First-principles data

We ran r²SCAN on an O atom (bonded to 2 In, 1 Ga and 1 Zn at 1.93 to 2.27 Å) (the higher in coupling of 2 such) in amorphous InGaZnO4 (defect-free, quenched sample 6) (remark: such values missed their lab check; a learned potential made the glass) and found that its ¹⁷O quadrupole coupling constant (C_Q) is 1.91 MHz and its EFG asymmetry parameter η is 0.40.